We ran SCAN+rVV10 on Rb2AuI [Fm-3m] and found that its cell volume per atom is 37.7 A^3/atom.
We ran PET-OMAD-S (machine-learned potential) on W2SiP [P4mm] and found that its cell volume per atom is 13.8 A^3/atom.
When Cs4Zn2SnSi [Amm2] is calculated with HISS, the cell volume per atom is 41.5 A^3/atom.
We ran PET-OMat-S (machine-learned potential) on TiTaNbC3 [P4mm] and found that its cell volume per atom is 11.0 A^3/atom.